{"compound": "threefold-coordinated As with a dangling bond, bonded to one As, one Ga and one In, near the interface of Al2O3 on the As-terminated In0.5Ga0.5As(001) surface", "system": "1.3 Å into the In0.5Ga0.5As from interface 1, the upper As-terminated (001) face of In0.5Ga0.5As against Al2O3, total charge 0, reaction: As• + NH3 → As-NH2 + H", "method": "r2SCAN", "remark": "one path at one site in one model; the released atom ends up bonded, not free; an end point may not be fully relaxed; may include a change elsewhere in the stack; more than one step, with one saddle converged; not checked against measurements", "energy barrier from the initial state to the transition state [eV]": 3.02}
{"compound": "monoclinic hafnium oxide", "space_group": "P21/c", "system": "W_Hf–O_i center, charge +1, spin 1/2, about C1 symmetry, nucleus: Hf with 7 O at 2.05 to 2.27 Å, 3.05 Å from the atom with the most spin", "method": "r²SCAN on HSE06 geometries", "remark": "this charge is never the stable one", "N↑ − N↓ in the atom's Voronoi cell [electrons]": -0.008}
{"compound": "amorphous indium gallium oxide with an atomic In:Ga ratio of 2:1", "system": "O atom (of a hydroxyl; neighbours In at 2.10 Å (which has 6 O), In at 2.12 Å (6 O); H at 0.982 Å; 0.98 Å from the defect) at interstitial H (charge +1; as a hydroxyl; nearest metals In at 2.5 Å, In at 2.5 Å, In at 2.6 Å, In at 2.9 Å and Ga at 3.0 Å)", "method": "HSE06 ΔSCF on r²SCAN geometries", "remark": "a learned potential made the glass; without the cell's charged background, about 0.2 eV higher per unit of positive charge", "O 1s BE shift vs. mean O BE of the defect-free film [eV]": 0.88}
{"compound": "diamond-cubic Ge", "space_group": "Fd-3m", "system": "Al on Ge's site next to interstitial Li, at the measured lattice, charge 0", "method": "r2SCAN", "mean Bader charge on 3 Ge atoms at 2.3 Å from the defect centre [e]": -0.54, "mean Bader charge on 3 Ge atoms at 3.2 Å from the defect centre [e]": -0.14, "Bader charge on a single Ge atom at 3.7 Å from the defect centre [e]": -0.53, "mean Bader charge on 3 Ge atoms at 3.8 Å from the defect centre [e]": -0.07, "Bader charge on a single Ge atom at 4.2 Å from the defect centre [e]": 0.01, "mean Bader charge on 3 Ge atoms at 5.0 Å from the defect centre [e]": 0.01}
{"compound": "aqueous scission of the Si-Si bond in Si(OH)F-Si by HF together with H3O⁺ on the edge of a 10-atom silicon cage terminated with H, a cluster model of Si (100)", "system": "3 extra explicit H2O, [preassociated etchant] = 1 M, associative mechanism", "method": "PBE0-D3(BJ)/SMD//B3LYP-D4", "remark": "this method missed its lab check; the change with temperature is unreliable", "decadic logarithm of the Eyring–Polanyi rate per bond in s⁻¹ at 80 °C with the pre-formed etchant complex at 1 mol dm⁻³": -2.2}
{"compound": "zinc blende Si0.5Ge0.5", "space_group": "F-43m", "system": "Mn_Si, an ordered alloy, charge -2, spin 5/2, about Td symmetry, nucleus: Si with 4 Ge at 2.39 to 2.40 Å, 7.88 Å from the atom with the most spin, mean of 12 alike", "method": "PBEsol on HSE06 geometries", "N↑ − N↓ in the atom's Voronoi cell [electrons]": 0.009}
{"compound": "amorphous In-Ga-Zn oxide (In:Ga:Zn = 1:4:1)", "system": "O atom (bonded to 1 In and 2 Ga; 2.50 Å from the defect) at interstitial H (charge -1; as H on metal; nearest metals Ga at 1.8 Å, In at 1.9 Å, Ga at 2.8 Å, Ga at 3.0 Å and Zn at 3.2 Å)", "method": "HSE06 on r²SCAN geometries", "remark": "such values missed their lab check; a learned potential made the glass; usually not the lowest form at this charge", "electric quadrupole coupling constant C_Q of the O-17 nucleus [MHz]": 5.59}
{"compound": "cubic yttrium oxide", "system": "Si_Y, charge +2, spin 1/2, on the Y site with 6 O at a mean 2.28 Å, about C1 symmetry, nucleus: O with 1 Si at 1.68 Å and 3 Y at 2.48 to 2.78 Å, 2.75 Å from the atom with the most spin", "method": "HSE06", "site-projected net spin of p character (PAW sphere) [electrons]": 0.049}
{"compound": "hexagonal La2O3", "space_group": "P-3m1", "system": "Al on La's site next to Sr on La's site, charge -1, C1 but nearly Cs symmetry, atom: the defect's Al, with 4 O as neighbours", "method": "r2SCAN", "on-site force constant along the stiffest axis (all other atoms fixed) [eV/Å²]": 25.7, "on-site force constant along the intermediate principal axis (all other atoms fixed) [eV/Å²]": 24.5, "smallest eigenvalue of the on-site force-constant matrix with all other atoms held fixed [eV/Å²]": 20.9}
{"compound": "the reaction Rh(acac)(CO)2(g) + 2 O3(g) → Rh(s) + 3 CO2(g) + 4 CO(g) + 7/2 H2(g)", "system": "acac: acetylacetonate", "method": "ωB97M(2) with measured sublimation enthalpies", "remark": "the same calculation in ωB97M-V missed its lab check", "ΔH(298 K) of reaction [eV]": -13.37}
{"compound": "pristine GaAs(110)", "system": "band of the antisymmetric deformation of CH3 bonded to Si (mixed with the antisymmetric deformation of CH3 bonded to N; umbrella of CH3 bonded to N; 7 modes per cell) at the reacting site after the step SiMe3(NMe2) → SiMe3* + NMe2*, 1.4 nm² surface cell", "method": "r²SCAN+rVV10", "remark": "not checked against measurements; the product may have lower forms", "IR intensity per cell from the dynamic dipole normal to the surface [km/mol]": 4.6}
{"compound": "adsorbate-free MgO(100)", "system": "ordered monolayer of the sulfonic acid C12H26O3S (R-SO3H → RSO3* + H*, R = dodecyl, H* on a surface anion), 3.79 molecules/nm², 1 per cell", "method": "BEEF-vdW on rev-vdW-DF2 geometries", "remark": "not checked against measurements", "energy of reaction per attached molecule starting from the unfunctionalised substrate and the gas (negative if downhill) [eV]": -2.13}